Relaxed structures from a DFT study of Ga on Si's site at the Frank partial of vacancy type in Si (Fd-3m)

They can include metastable forms and reference structures, such as a clean host or a free molecule. Learned potentials proposed many of the starting structures, and made any amorphous part.

The defect in the dipole's cell (GaSi615, charge -1), relaxed in r2SCAN:
616
Lattice="21.269 -20.057 -2.2998 19.0102 20.057 1.6686 0 0 15.3992" pbc="T T T"
Si 31.858 -7.043 -0.56
Si 34.039 -6.045 -0.587
Si 34.047 -3.652 -0.616
Si 29.581 -3.141 -0.599
Si 36.282 -2.786 -0.623
Si 22.999 -13.382 -0.362
Si 23.029 -11.03 -0.366
Si 29.716 -10.588 -0.448
Si 25.256 -10.156 -0.395
Si 25.289 -7.798 -0.394
Si 20.736 -7.295 -0.357
Si 27.476 -6.793 -0.433
Si 20.73 -4.988 -0.351
Si 27.509 -4.422 -0.412
Si 22.93 -4.211 -0.36
Si 18.591 -1.136 -0.364
Si 18.441 -17.277 -0.34
Si 20.714 -16.523 -0.347
Si 20.744 -14.173 -0.342
Si 16.184 -13.326 -0.304
Si 16.199 -10.963 -0.295
Si 18.481 -10.342 -0.33
Si 18.497 -8.023 -0.336
Si 14.018 -6.883 -0.293
Si 14.034 -4.549 -0.329
Si 16.339 -4.17 -0.343
Si 22.761 -1.93 -0.29
Si 11.76 -9.718 -0.195
Si 11.729 -7.33 -0.164
Si 24.871 -1.109 -0.22
Si 7.36 -6.055 -0.085
Si 24.849 1.157 -0.123
Si 7.394 -3.636 -0.044
Si 9.663 -2.887 -0.049
Si 2.824 -0.38 0.041
Si 27.131 1.381 0.024
Si 7.315 0.441 0.129
Si 9.55 -0.347 0.24
Si 30.723 0.346 1.081
Si 32.968 -0.42 1.19
Si 30.733 -3.888 1.321
Si 32.913 -2.86 1.305
Si 13.175 -1.368 1.278
Si 39.713 -0.378 1.306
Si 37.47 0.395 1.283
Si 30.723 -6.315 1.372
Si 15.453 -1.138 1.435
Si 30.612 2.9 1.36
Si 32.884 3.646 1.362
Si 32.919 6.068 1.405
Si 26.372 -13.251 1.536
Si 26.399 -10.875 1.524
Si 28.579 -9.873 1.484
Si 28.615 -7.484 1.478
Si 24.124 -7.132 1.538
Si 26.309 -3.854 1.53
Si 15.427 1.128 1.532
Si 28.553 7.359 1.491
Si 28.521 9.743 1.521
Si 21.865 -17.286 1.575
Si 24.122 -16.486 1.568
Si 17.319 -14.127 1.613
Si 24.144 -14.123 1.559
Si 19.596 -13.423 1.587
Si 19.624 -11.084 1.59
Si 21.878 -10.313 1.564
Si 15.108 -10.099 1.638
Si 21.898 -7.98 1.564
Si 15.106 -7.754 1.626
Si 17.395 -7.243 1.592
Si 17.417 -4.945 1.582
Si 24.122 -4.804 1.557
Si 19.634 -4.226 1.577
Si 12.965 -3.657 1.594
Si 19.607 -1.92 1.568
Si 21.75 -1.148 1.63
Si 17.535 1.95 1.607
Si 26.251 4.563 1.646
Si 26.266 6.899 1.614
Si 21.801 10.357 1.649
Si 24.083 10.977 1.614
Si 24.096 13.339 1.623
Si 12.835 -10.653 1.711
Si 26.074 -1.564 1.714
Si 21.7 1.152 1.681
Si 17.357 4.228 1.68
Si 23.946 4.185 1.663
Si 12.774 4.425 1.739
Si 19.557 5.006 1.67
Si 19.548 7.312 1.676
Si 14.992 7.81 1.714
Si 21.787 8.038 1.655
Si 15.024 10.169 1.715
Si 17.252 11.044 1.685
Si 17.281 13.397 1.681
Si 19.537 14.187 1.661
Si 19.566 16.538 1.666
Si 21.84 17.292 1.659
Si 8.414 -6.999 1.824
Si 10.658 -6.372 1.786
Si 10.662 -3.953 1.835
Si 23.844 1.914 1.782
Si 12.802 6.803 1.753
Si 10.566 10.609 1.766
Si 3.98 -3.553 1.908
Si 6.25 -2.802 1.897
Si 3.997 2.803 1.942
Si 10.693 3.149 1.932
Si 6.232 3.665 1.934
Si 6.243 6.06 1.908
Si 8.42 7.063 1.876
Si 6.199 -0.388 2.028
Si 27.693 0.137 2.014
Si 3.962 0.409 1.978
Si 10.567 0.683 2.222
Si 29.722 -0.665 2.958
Si 12.604 -0.119 3.146
Si 34.085 0.401 3.143
Si 34.047 -3.646 3.234
Si 29.592 -3.132 3.238
Si 36.284 -2.787 3.226
Si 36.323 -0.392 3.192
Si 31.863 -7.049 3.294
Si 34.039 -6.043 3.261
Si 34.03 2.816 3.272
Si 36.301 3.566 3.261
Si 29.622 3.966 3.333
Si 31.867 7.015 3.348
Si 29.716 -10.59 3.403
Si 27.481 -6.786 3.416
Si 27.509 -4.408 3.431
Si 16.449 -1.901 3.38
Si 29.622 6.387 3.386
Si 18.44 -17.278 3.512
Si 20.714 -16.523 3.503
Si 20.743 -14.173 3.508
Si 22.999 -13.381 3.487
Si 16.184 -13.326 3.547
Si 23.03 -11.029 3.484
Si 18.48 -10.342 3.52
Si 25.258 -10.153 3.455
Si 18.496 -8.024 3.514
Si 25.291 -7.794 3.455
Si 20.735 -7.297 3.493
Si 20.726 -4.99 3.499
Si 14.034 -4.55 3.521
Si 16.339 -4.171 3.506
Si 22.925 -4.213 3.49
Si 18.59 -1.136 3.482
Si 18.54 1.164 3.535
Si 14.22 1.584 3.452
Si 25.177 7.768 3.543
Si 25.174 10.113 3.532
Si 27.446 10.671 3.462
Si 16.198 -10.964 3.555
Si 14.017 -6.885 3.556
Si 22.752 -1.933 3.561
Si 24.861 -1.113 3.632
Si 20.682 1.936 3.595
Si 27.318 3.67 3.575
Si 13.973 3.87 3.639
Si 20.65 4.242 3.592
Si 16.162 4.821 3.615
Si 22.868 4.96 3.586
Si 16.159 7.148 3.631
Si 22.888 7.258 3.577
Si 18.386 7.996 3.606
Si 18.404 10.328 3.605
Si 13.883 10.889 3.646
Si 20.658 11.098 3.579
Si 13.909 13.265 3.634
Si 20.684 13.437 3.581
Si 16.137 14.139 3.61
Si 22.961 14.14 3.556
Si 16.158 16.503 3.6
Si 18.417 17.301 3.594
Si 11.76 -9.721 3.654
Si 11.728 -7.332 3.685
Si 24.833 1.153 3.731
Si 11.667 7.499 3.69
Si 11.703 9.889 3.685
Si 7.359 -6.053 3.764
Si 7.394 -3.635 3.805
Si 9.663 -2.886 3.801
Si 9.561 6.329 3.8
Si 2.826 -0.38 3.892
Si 0.58 0.393 3.869
Si 27.112 1.38 3.883
Si 7.368 2.878 3.862
Si 9.549 3.897 3.85
Si 7.316 0.441 3.978
Si 9.55 -0.347 4.089
Si 30.736 0.361 4.93
Si 32.972 -0.423 5.046
Si 13.177 -1.368 5.128
Si 37.459 0.394 5.131
Si 30.723 -6.312 5.219
Si 30.733 -3.88 5.171
Si 32.915 -2.861 5.159
Si 39.707 -0.378 5.153
Si 30.617 2.902 5.221
Si 32.888 3.648 5.217
Si 28.579 -9.871 5.333
Si 28.616 -7.481 5.328
Si 15.455 -1.138 5.285
Si 32.92 6.068 5.258
Si 28.554 7.345 5.336
Si 21.865 -17.286 5.425
Si 24.122 -16.486 5.417
Si 24.145 -14.123 5.409
Si 19.596 -13.423 5.438
Si 26.372 -13.25 5.385
Si 19.624 -11.084 5.44
Si 26.399 -10.873 5.374
Si 21.878 -10.313 5.413
Si 21.897 -7.981 5.413
Si 17.394 -7.244 5.442
Si 24.123 -7.132 5.388
Si 17.415 -4.946 5.432
Si 24.121 -4.805 5.405
Si 19.632 -4.226 5.427
Si 26.31 -3.854 5.381
Si 12.966 -3.657 5.444
Si 19.6 -1.92 5.417
Si 15.429 1.128 5.382
Si 28.522 9.735 5.367
Si 17.318 -14.127 5.464
Si 15.107 -10.1 5.488
Si 15.105 -7.755 5.476
Si 21.741 -1.148 5.479
Si 21.691 1.152 5.53
Si 17.537 1.949 5.457
Si 17.357 4.228 5.53
Si 23.944 4.186 5.511
Si 26.25 4.563 5.498
Si 19.557 5.005 5.521
Si 26.265 6.898 5.463
Si 19.548 7.312 5.526
Si 21.787 8.037 5.505
Si 21.801 10.356 5.499
Si 17.253 11.044 5.535
Si 24.083 10.977 5.464
Si 24.096 13.339 5.473
Si 17.282 13.396 5.531
Si 19.538 14.187 5.511
Si 19.567 16.537 5.516
Si 21.841 17.292 5.509
Si 12.834 -10.654 5.562
Si 10.658 -6.372 5.635
Si 26.063 -1.567 5.565
Si 23.832 1.916 5.632
Si 12.774 4.424 5.588
Si 12.802 6.802 5.602
Si 14.993 7.809 5.564
Si 15.024 10.168 5.565
Si 10.568 10.604 5.618
Si 8.414 -6.999 5.671
Si 10.662 -3.953 5.684
Si 6.25 -2.802 5.747
Si 8.421 7.062 5.727
Si 3.98 -3.553 5.758
Si 3.966 0.409 5.827
Si 3.998 2.803 5.792
Si 10.693 3.149 5.782
Si 6.233 3.664 5.784
Si 6.243 6.059 5.758
Si 6.201 -0.388 5.877
Si 27.68 0.136 5.867
Si 10.567 0.682 6.072
Si 29.719 -0.66 6.793
Si 36.32 -0.392 7.045
Si 12.604 -0.119 6.995
Si 34.08 0.4 7.005
Si 31.864 -7.05 7.141
Si 34.04 -6.043 7.111
Si 34.047 -3.646 7.09
Si 29.592 -3.13 7.09
Si 36.284 -2.787 7.077
Si 34.029 2.815 7.129
Si 36.3 3.565 7.113
Si 16.451 -1.901 7.231
Si 29.622 3.965 7.194
Si 29.621 6.386 7.237
Si 31.866 7.013 7.2
Si 22.999 -13.381 7.337
Si 23.03 -11.028 7.333
Si 29.716 -10.59 7.251
Si 25.258 -10.153 7.304
Si 25.291 -7.793 7.305
Si 20.734 -7.297 7.343
Si 27.481 -6.785 7.266
Si 20.726 -4.991 7.349
Si 27.509 -4.406 7.282
Si 22.925 -4.213 7.339
Si 18.592 -1.136 7.335
Si 14.22 1.584 7.302
Si 27.446 10.671 7.307
Si 18.44 -17.278 7.364
Si 20.713 -16.523 7.353
Si 20.744 -14.172 7.358
Si 16.182 -13.327 7.398
Si 16.198 -10.964 7.405
Si 18.479 -10.343 7.37
Si 18.496 -8.024 7.363
Si 14.018 -6.883 7.406
Si 14.034 -4.549 7.371
Si 16.339 -4.17 7.357
Si 22.741 -1.934 7.408
Si 18.541 1.164 7.387
Si 20.683 1.935 7.45
Si 27.316 3.67 7.426
Si 20.651 4.241 7.442
Si 22.869 4.959 7.437
Si 22.888 7.257 7.427
Si 25.177 7.768 7.394
Si 25.174 10.113 7.381
Si 20.658 11.098 7.429
Si 20.684 13.437 7.431
Si 22.962 14.14 7.406
Si 18.417 17.301 7.444
Si 11.76 -9.718 7.504
Si 11.729 -7.33 7.535
Si 24.845 -1.112 7.479
Si 13.973 3.87 7.489
Si 16.162 4.82 7.465
Si 16.16 7.147 7.481
Si 11.668 7.496 7.54
Si 18.386 7.995 7.456
Si 11.705 9.885 7.535
Si 18.404 10.328 7.455
Si 13.884 10.89 7.495
Si 13.91 13.267 7.483
Si 16.138 14.139 7.459
Si 16.158 16.503 7.452
Si 7.36 -6.055 7.614
Si 24.823 1.153 7.578
Si 7.394 -3.636 7.655
Si 9.663 -2.887 7.651
Si 2.827 -0.381 7.739
Si 0.582 0.393 7.714
Si 27.099 1.38 7.731
Si 7.368 2.878 7.712
Si 9.549 3.896 7.7
Si 9.561 6.327 7.65
Si 7.316 0.441 7.829
Si 9.55 -0.347 7.94
Si 30.713 0.349 8.781
Si 32.96 -0.422 8.909
Si 30.733 -3.888 9.02
Si 32.912 -2.862 9.013
Si 13.177 -1.368 8.978
Si 39.714 -0.378 8.998
Si 37.471 0.395 8.976
Si 30.725 -6.316 9.065
Si 15.454 -1.138 9.135
Si 30.612 2.897 9.081
Si 32.883 3.644 9.073
Si 32.918 6.066 9.11
Si 26.372 -13.251 9.235
Si 26.399 -10.874 9.224
Si 28.579 -9.872 9.182
Si 28.617 -7.483 9.177
Si 24.123 -7.132 9.238
Si 26.308 -3.852 9.23
Si 15.428 1.128 9.232
Si 28.552 7.357 9.183
Si 28.52 9.742 9.213
Si 21.864 -17.286 9.275
Si 24.122 -16.486 9.267
Si 17.319 -14.128 9.314
Si 24.144 -14.123 9.259
Si 19.596 -13.423 9.287
Si 19.624 -11.084 9.289
Si 21.878 -10.313 9.263
Si 15.109 -10.096 9.338
Si 21.897 -7.98 9.263
Si 15.107 -7.752 9.325
Si 17.396 -7.242 9.292
Si 17.417 -4.944 9.282
Si 24.121 -4.805 9.254
Si 19.635 -4.225 9.278
Si 12.965 -3.657 9.294
Si 19.605 -1.919 9.27
Si 21.747 -1.148 9.335
Si 17.536 1.949 9.308
Si 26.266 6.898 9.313
Si 21.802 10.356 9.349
Si 24.084 10.977 9.314
Si 24.096 13.339 9.323
Si 12.837 -10.65 9.411
Si 26.047 -1.566 9.409
Si 21.698 1.153 9.384
Si 17.357 4.228 9.38
Si 23.947 4.184 9.362
Si 12.774 4.424 9.439
Si 26.252 4.563 9.352
Si 19.557 5.005 9.371
Si 19.548 7.312 9.376
Si 14.993 7.809 9.414
Si 21.787 8.037 9.355
Si 15.024 10.169 9.414
Si 17.253 11.044 9.385
Si 17.282 13.396 9.381
Si 19.538 14.187 9.36
Si 19.567 16.537 9.366
Si 21.841 17.292 9.358
Si 8.414 -7 9.522
Si 10.658 -6.372 9.485
Si 10.662 -3.953 9.534
Si 23.841 1.913 9.491
Si 12.802 6.802 9.453
Si 10.568 10.603 9.464
Si 3.98 -3.553 9.608
Si 6.25 -2.802 9.597
Si 3.998 2.803 9.642
Si 10.693 3.149 9.632
Si 6.232 3.664 9.633
Si 6.243 6.059 9.608
Si 8.42 7.062 9.576
Si 6.199 -0.388 9.727
Si 27.666 0.127 9.699
Si 3.963 0.408 9.677
Si 10.567 0.682 9.922
Si 29.679 -0.675 10.633
Si 12.604 -0.119 10.845
Si 34.046 -3.649 10.942
Si 29.58 -3.132 10.924
Si 36.282 -2.784 10.926
Si 36.33 -0.389 10.883
Si 34.093 0.393 10.861
Si 31.86 -7.044 10.994
Si 34.039 -6.042 10.96
Si 34.022 2.811 10.986
Si 36.293 3.564 10.964
Si 29.624 3.995 11.047
Si 29.716 -10.589 11.102
Si 27.479 -6.788 11.114
Si 27.51 -4.413 11.127
Si 16.45 -1.901 11.081
Si 29.617 6.402 11.08
Si 31.866 7.019 11.05
Si 18.44 -17.278 11.211
Si 20.713 -16.523 11.202
Si 20.743 -14.173 11.207
Si 22.999 -13.381 11.187
Si 16.188 -13.316 11.246
Si 23.03 -11.029 11.183
Si 18.484 -10.338 11.22
Si 25.257 -10.154 11.154
Si 18.499 -8.02 11.213
Si 25.29 -7.795 11.154
Si 20.737 -7.294 11.193
Si 20.73 -4.988 11.199
Si 14.035 -4.549 11.221
Si 16.34 -4.17 11.207
Si 22.93 -4.211 11.191
Si 18.592 -1.136 11.186
Si 18.541 1.164 11.237
Si 14.22 1.584 11.152
Si 25.178 7.768 11.243
Si 25.174 10.113 11.231
Si 27.446 10.67 11.159
Si 16.204 -10.957 11.254
Si 14.018 -6.883 11.256
Si 22.752 -1.932 11.265
Si 24.86 -1.112 11.341
Si 20.683 1.936 11.299
Si 27.325 3.666 11.274
Si 13.973 3.87 11.339
Si 20.651 4.242 11.292
Si 16.162 4.821 11.315
Si 22.87 4.959 11.287
Si 16.159 7.148 11.331
Si 22.889 7.257 11.277
Si 18.386 7.996 11.306
Si 18.404 10.328 11.305
Si 13.883 10.889 11.344
Si 20.658 11.098 11.279
Si 13.909 13.266 11.333
Si 20.684 13.437 11.281
Si 16.137 14.139 11.309
Si 22.961 14.14 11.256
Si 16.158 16.503 11.303
Si 18.417 17.301 11.293
Si 11.76 -9.718 11.354
Si 11.729 -7.33 11.385
Si 24.849 1.155 11.435
Si 11.667 7.498 11.39
Si 11.703 9.888 11.385
Si 7.36 -6.055 11.464
Si 7.394 -3.636 11.505
Si 9.663 -2.887 11.501
Si 9.548 3.897 11.55
Si 9.561 6.328 11.5
Si 2.824 -0.38 11.59
Si 0.578 0.393 11.566
Si 27.131 1.37 11.586
Si 7.367 2.878 11.562
Si 7.315 0.441 11.678
Si 9.549 -0.347 11.789
Ga 30.718 0.4 12.612
Si 13.177 -1.368 12.828
Si 32.983 -0.435 12.756
Si 37.46 0.393 12.829
Si 30.718 -6.3 12.916
Si 30.723 -3.865 12.869
Si 32.916 -2.856 12.862
Si 39.707 -0.378 12.852
Si 30.599 2.938 12.934
Si 32.869 3.667 12.92
Si 28.578 -9.87 13.032
Si 28.616 -7.48 13.027
Si 15.454 -1.138 12.985
Si 32.929 6.077 12.958
Si 28.554 7.354 13.037
Si 21.864 -17.286 13.124
Si 24.122 -16.486 13.117
Si 24.144 -14.123 13.108
Si 19.596 -13.423 13.137
Si 26.372 -13.251 13.085
Si 19.625 -11.083 13.139
Si 26.399 -10.874 13.073
Si 21.878 -10.313 13.113
Si 21.899 -7.98 13.113
Si 17.397 -7.242 13.141
Si 24.125 -7.132 13.088
Si 17.418 -4.944 13.132
Si 24.127 -4.805 13.105
Si 19.635 -4.225 13.127
Si 26.317 -3.857 13.083
Si 12.965 -3.657 13.144
Si 19.605 -1.919 13.121
Si 15.428 1.128 13.082
Si 28.521 9.739 13.066
Si 17.32 -14.126 13.161
Si 15.11 -10.095 13.187
Si 15.108 -7.752 13.175
Si 21.746 -1.147 13.184
Si 21.699 1.153 13.232
Si 17.536 1.949 13.157
Si 17.357 4.228 13.23
Si 23.947 4.185 13.212
Si 26.253 4.562 13.195
Si 19.558 5.005 13.22
Si 26.267 6.897 13.162
Si 19.548 7.312 13.226
Si 21.788 8.037 13.205
Si 21.802 10.356 13.198
Si 17.252 11.044 13.235
Si 24.084 10.976 13.164
Si 24.096 13.339 13.173
Si 17.281 13.397 13.231
Si 19.537 14.187 13.21
Si 19.566 16.538 13.216
Si 21.84 17.292 13.208
Si 12.838 -10.648 13.261
Si 10.658 -6.372 13.335
Si 26.085 -1.567 13.262
Si 23.842 1.915 13.335
Si 12.774 4.425 13.289
Si 12.802 6.803 13.303
Si 14.992 7.81 13.263
Si 15.024 10.169 13.264
Si 10.567 10.608 13.316
Si 8.414 -7 13.373
Si 10.662 -3.953 13.384
Si 6.25 -2.802 13.447
Si 8.42 7.063 13.426
Si 3.98 -3.553 13.458
Si 3.963 0.409 13.527
Si 3.997 2.803 13.492
Si 10.693 3.149 13.481
Si 6.232 3.665 13.483
Si 6.243 6.06 13.458
Si 6.199 -0.388 13.577
Si 27.725 0.114 13.574
Si 10.566 0.682 13.771
Si 29.725 -0.723 14.542
Si 12.603 -0.119 14.695
Si 34.095 0.396 14.689
Si 36.329 -0.391 14.751
Si 34.026 2.814 14.815
Si 36.296 3.566 14.81
Si 16.45 -1.901 14.931
Si 29.622 4.001 14.884
Si 29.62 6.407 14.946
Si 31.868 7.022 14.897
Si 14.219 1.584 15.001
Si 27.446 10.67 15.01
Si 18.542 1.164 15.086
Si 20.684 1.936 15.147
Si 27.323 3.676 15.124
Si 20.651 4.242 15.142
Si 22.87 4.959 15.136
Si 22.889 7.257 15.127
Si 25.178 7.767 15.093
Si 25.174 10.112 15.081
Si 20.658 11.098 15.128
Si 20.684 13.437 15.13
Si 22.961 14.14 15.106
Si 18.416 17.301 15.143
Si 13.973 3.87 15.189
Si 16.162 4.821 15.165
Si 16.159 7.149 15.181
Si 11.667 7.499 15.24
Si 18.386 7.996 15.155
Si 11.703 9.889 15.235
Si 18.404 10.329 15.155
Si 13.883 10.89 15.194
Si 13.908 13.267 15.183
Si 16.136 14.14 15.159
Si 16.157 16.504 15.151
Si 9.561 6.329 15.35
Si 0.578 0.393 15.416
Si 7.367 2.878 15.411
Si 9.548 3.897 15.4
